Calculated properties

Formula	Symmetry	Theory	Large-polaron mass m_pol (electrons) [m_0]
Bi2 Br1 Lu1 O4	P4/mmm	r2SCAN, with polar phonons by Feynman's polaron	0.335